DFT results

Within r²SCAN+rVV10, initially bare Ag(111), after adsorbing 6.9 O per nm² (0.86 nm² cell) (remark: a rebuilt layer, which a real surface needn't reach) is found to have a ⟨q_Bader⟩ before modification, lifted surface Ag bonded to 2 added O of -0.02 e, an average Bader atomic charge after the modification, for lifted surface Ag bonded to 2 of the added O of 0.53 e, a ⟨d_Ag–Ag⟩ of intact back bonds prior to surface modification (lifted surface Ag bearing 2 added O) of 2.883 Å and a final (post-modification) average length of the surviving Ag–Ag back bonds of a lifted surface Ag that has gained 2 O from the added atoms of 2.962 Å.
Within r²SCAN+rVV10, a restructured form of adsorbate-free C54-TiSi2(001) after adsorbing 11.5 N per nm² (surface unit cell of 1.57 nm²) (remark: a rebuilt layer, which a real surface needn't reach) is found to have an initial-state mean Bader charge of the surface silicon atoms that go on to bond 1 added N of -0.64 e, a mean net atomic charge (Bader) after modification, surface Si with 1 added N neighbours of 0.38 e, a mean length of the intact back bonds to Si, Ti before the modification (surface Si bonded to 1 N of the added atoms) of 2.634 Å and a mean length of the intact back bonds to Si, Ti after the modification (surface Si bonded to 1 N of the added atoms) of 2.653 Å.
Within r²SCAN+rVV10, O adsorbed on clean Ir(100), coverage 20.4 nm⁻² (surface unit cell of 1.18 nm²) (remark: a rebuilt layer, which a real surface needn't reach; r2SCAN+rVV10's magnetism here may be an artefact; this coverage is unstable against its neighbours, or a lower structure was missed) is found to have an initial-state mean Bader charge of the surface iridium atoms that go on to bond 1 added O of 0.03 e, a mean net atomic charge (Bader) after modification, surface Ir with 1 added O neighbours of 0.30 e, a mean d(Ir–Ir) of intact back bonds, pre-modification, surface Ir receiving 1 added O of 2.699 Å and a ⟨d(Ir–Ir)⟩ of the intact back bonds after modification for surface Ir bonded to 1 of the added O atoms of 2.705 Å.
Within r²SCAN+rVV10, initially clean GaN(10-10) after adsorption of 12.2 Cl atoms per nm² (surface unit cell of 0.99 nm²) (remark: a rebuilt layer, which a real surface needn't reach) is found to have a ⟨q_Bader⟩ before modification, lifted surface Ga bonded to 2 added Cl of 1.62 e, an average Bader atomic charge after the modification, for lifted surface Ga bonded to 2 of the added Cl of 1.67 e, an initial mean length of the Ga–N back bonds that survive modification, for surface Ga that ends up lifted and bonded to 2 added Cl of 1.883 Å and a Ga–N bond length following modification, averaged over the intact back bonds of raised surface Ga bonded to 2 added Cl of 1.943 Å.